Within DFT-PBEsol, ordered Hg0.5Zn0.5S (P3m1, No. 156) is found to have a calculated bandgap energy of 0.4 eV.